Calculated properties

monoclinic ZrO2, Vac_O-Nb_Zr complex, charge 0, spin 1/2, on the O site with 4 Zr at a mean 2.21 Å, about C1 symmetry
functional: r2SCAN on HSE06 geometries
total spin population on the Nb atoms: 0.74 electrons
total spin population on the O atoms: 0.19 electrons
total spin population on the Zr atoms: 0.07 electrons